[r2SCAN] ordered CuIn0.25Ga0.25Al0.5S2 in Amm2, orthorhombic, +1% uniaxial strain along [100]: unit-cell parameter a = 7.613 Å, lattice parameter b = 7.531 Å, c-axis lattice parameter = 10.67 Å, crystallographic density Dx = 4.068 g cm⁻³, mean nearest-neighbour distance = 2.292 Å, shortest center-to-vertex distance in the In coordination polyhedron = 2.468 Å
[r2SCAN] InGa2Al3As6 in P3m1, trigonal, +1.6% uniaxial strain along [11-20], other dimensions held: calculated bandgap = 0.9 eV
[EAM (force field)] PtCoCu6 in P4/mmm, tetragonal, +2.4% biaxial strain in the (001) plane: cell volume per atom = 12 A^3/atom
[MS2] iridium: D(E) averaged from about 0.2 eV below to about 0.2 eV above EF = 0.873 states/eV per atom, Fermi velocity averaged over the Fermi surface = 8.113 10⁵ m/s
[TM] Ti3Se5 in C2/c, monoclinic: D(E) averaged from about 0.4 eV below to about 0.4 eV above EF = 0.689 states/eV per atom
[HSE06] Er2SbSe in R-3m, on the lattice of Sc2SbSe: calculated bandgap = 0.0 eV
[GAM] BaCaCu4O6 in Pmm2 (remark: doubtful: it includes the strain energy of another functional's geometry): E_form = -1.0 eV per atom
[PBEsol] LuIrAl in P-62m, hexagonal, -3.6% biaxial strain in the (0001) plane: D(E) averaged from about 0.2 eV below to about 0.2 eV above EF = 0.783 states/eV per atom, avg. in-plane stress (+ = tension) = -2.687 GPa